Computed values

Mn2ZnGa (Fm-3m), (110) surface, 4.1 Å film; PBEsol+DMFT; max. long-lived d moment (PM state): 3.737 μ_B; largest instantaneous d-shell moment m_inst: 3.822 μ_B
ilmenite-type ZnTiO3 (R-3), V substituting for Zn, 25% V; PBEsol+DMFT; max. long-lived d moment (PM state): 2.900 μ_B; largest instantaneous d-shell moment m_inst: 3.002 μ_B